r²SCAN gives SrPdGa3 [Cmcm] an rms displacement of Ga along the a axis at 298 K of 0.093 Å, a root-mean-square displacement of gallium atoms along b at 298 K of 0.096 Å and a u_rms of Ga along c at 298 K of 0.095 Å.